DFT results

CH2C(C)CH2O(a) → CH2C(C)CHO(a) + H(a) on the Ru(10-15) facet was studied in harmonic transition-state theory on rev-vdW-DF2 (remark: this method missed its lab check on barriers), where its log₁₀ of the forward rate constant kf (s⁻¹) at 200 °C equals 6.9, its log₁₀ of the forward rate constant kf (s⁻¹) at 300 °C equals 8.0, its log₁₀ of the forward rate constant kf (s⁻¹) at 400 °C equals 8.7 and its log10 of the reverse reaction rate per site in s⁻¹ at unit coverages and 300 °C equals 4.2. the reaction MoCp2* + O* → Mo(Cp)* + cyclo[CH(O)CHCHCHCH]* on Mo(321) was studied in harmonic transition-state theory on rev-vdW-DF2 (remark: this method missed its lab check on barriers; the barrier may be far too high, as the path may not begin at the reactant's lowest pose; only an estimate, as no saddle converged), where its log10 of the forward rate coefficient in s⁻¹ per surface site at 200 °C, for unit coverages of the reactants equals -16.3, its log10 of the forward rate coefficient in s⁻¹ per surface site at 300 °C, for unit coverages of the reactants equals -11.0, its log10 of the forward rate coefficient in s⁻¹ per surface site at 400 °C, for unit coverages of the reactants equals -7.3 and its log10 of the reverse reaction rate per site in s⁻¹ at unit coverages and 300 °C equals 1.8. CH2C(ads) → CHC(ads) + H(ads) on Ir(111) at an O precoverage of 7.8 nm⁻² (periodic surface cell of 1.03 square nanometres) was studied in harmonic transition-state theory on RPBE//rev-vdW-DF2, where its log₁₀ of the forward rate constant kf (s⁻¹) at 200 °C equals -5.9, its log₁₀ of the forward rate constant kf (s⁻¹) at 300 °C equals -2.5, its log₁₀ of the forward rate constant kf (s⁻¹) at 400 °C equals -0.1 and its log10 of the reverse reaction rate per site in s⁻¹ at unit coverages and 300 °C equals 7.8. the H-elimination step cyclo[CCH(O)CH2CH2CCHCH2CH2]* → cyclo[CCH(O)CH2CH2CCHCH2CH]* + H* on an Rh(211) slab was studied in harmonic transition-state theory on r2SCAN+rVV10//rev-vdW-DF2 (remark: the same calculation in rev-vdW-DF2 missed its lab check on barriers; the slab's lower magnetic state isn't used), where its log₁₀ of the forward rate constant kf (s⁻¹) at 200 °C equals 11.6, its log₁₀ of the forward rate constant kf (s⁻¹) at 300 °C equals 11.9, its log₁₀ of the forward rate constant kf (s⁻¹) at 400 °C equals 12.1 and its log10 of the reverse reaction rate per site in s⁻¹ at unit coverages and 300 °C equals 5.7.